First-principles data

## substitutional Ag on the W site in amorphous W<sub>64</sub>B<sub>20</sub>N<sub>16</sub>, mean over sites
r²SCAN results
remark: a learned potential made the glass
QTAIM charge of Ag: -0.17 e
V<sub>B</sub>(Ag): 14.8 Å3
magnetic moment of Ag: 0 μB
distance between Ag and the closest atom: 2.28 angstrom

## trinickel silicide (Pm-3m), Ag incorporated on the Ni sublattice
r²SCAN results
q<sub>Bader</sub>(Ag): -0.27 e
local magnetic moment on Ag: 0 μB
Ω<sub>rel</sub>: 7.5 Å3
minimum Ag-Ni distance: 2.52 angstrom
minimum Ag-Si distance: 2.58 angstrom

## titanium disilicide (Cmcm), Ag incorporated on the Si sublattice, the lowest of the inequivalent sites
r²SCAN results
q<sub>Bader</sub>(Ag): -0.58 e
local magnetic moment on Ag: 0 μB
Ω<sub>rel</sub>: 5.1 Å3
minimum Ag-Si distance: 2.53 angstrom
minimum Ag-Ti distance: 2.77 angstrom

## one excess Ag atom in organosilicate low-k dielectric (SiCOH) with 1/4 of bridges as CH<sub>2</sub>, charge +1, mean over cells
r²SCAN results
remark: the glass is a bond-switching model
Q<sub>Bader</sub>(Ag) at the initial minimum of the migration path: 0.74 e
total magnetic moment in the initial state of migration: 0.0 μB
distance from Ag to its nearest atom at the start of migration: 2.36 angstrom
strain energy of the amorphous host at the initial state of the hop: 0.33 eV

## Ru<sub>2</sub>Al<sub>3</sub> (I4/mmm), Ag incorporated on the Ru sublattice
r²SCAN results
q<sub>Bader</sub>(Ag): -1.32 e
local magnetic moment on Ag: 0 μB
Ω<sub>rel</sub>: 4.8 Å3
minimum Ag-Al distance: 2.64 angstrom
minimum Ag-Ru distance: 2.91 angstrom